Simulation summary

| Crystal | Space group | Functional | Remark | ω_max(Γ) [cm^-1] |
|---|---|---|---|---|
| hexagonal Ga2RuY6 | P-62m | DFT-PBEsol | without LO-TO splitting | 191 |